Computed values

amorphous-phase InGaZnO4, Zn atom (with a share of the trapped electrons; neighbours O at 1.89, 1.98 and 2.00 Å; nearest metal In at 2.68 Å; 2.27 Å from the defect) at an O vacancy holding one H (charge -1; as H on metal; the missing O was bonded to 1 In, 1 Ga and 2 Zn; nearest metals Ga at 2.0 Å, In at 2.1 Å, Zn at 2.3 Å, Zn at 2.4 Å and In at 3.6 Å)
functional: HSE06 ΔSCF on r2SCAN geometries
remark: not checked against measurements; a learned potential made the glass; it may ionize in a larger cell; metals trap two of the electrons, and in HSE06 such forms are almost never as stable as charge +1; without the cell's charged background, about 0.2 eV higher per unit of positive charge
Zn 2p BE shift vs. mean Zn BE of the defect-free film: -0.54 eV

In-Zn-O in the amorphous phase (In:Zn at. ratio 5:1), Zn atom (neighbours O at 1.96, 2.02 and 2.08 Å; H at 1.68 Å; nearest metal Zn at 2.79 Å; 1.68 Å from the defect) at an O vacancy holding one H (charge +1; as H on metal; the missing O was bonded to 4 In and 1 Zn; nearest metals Zn at 1.9 Å, In at 2.4 Å, In at 2.6 Å, In at 2.8 Å and In at 2.8 Å)
functional: r2SCAN ΔSCF
remark: not checked against measurements; a learned potential made the glass; without the cell's charged background, about 0.2 eV higher per unit of positive charge
Zn 2p BE shift vs. mean Zn BE of the defect-free film: 0.53 eV

amorphous In-Ga-Zn oxide (In:Ga:Zn = 1:2:1), Zn atom (with a share of the trapped electrons; neighbours O at 1.98, 2.12 and 2.18 Å; nearest metal Zn at 2.47 Å; 3.6 Å from the defect) at interstitial H (charge -1; as a hydroxyl; nearest metals Ga at 2.5 Å, Ga at 2.6 Å, Ga at 2.6 Å, In at 2.7 Å and Ga at 3.4 Å)
functional: r2SCAN ΔSCF
remark: not checked against measurements; a learned potential made the glass; metals trap two of the electrons, and in HSE06 such forms are almost never as stable as charge +1; includes a lasting rearrangement of the glass; without the cell's charged background, about 0.2 eV higher per unit of positive charge
Zn 2p BE shift vs. mean Zn BE of the defect-free film: 0.17 eV

zinc monoxide, Zn-site As, charge +3, atom: Zn with 4 O at 1.92 to 2.24 Å, 3.4 Å from the defect
functional: r2SCAN ΔSCF
remark: such values missed their lab check, which had only other elements
ΔBE(Zn 2p) vs. defect-free bulk: 1.52 eV
Zn 2p BE shift due to initial-state effects, relative to the perfect lattice: 1.54 eV
final-state term of the Zn 2p CLS (referenced to the defect-free bulk): -0.02 eV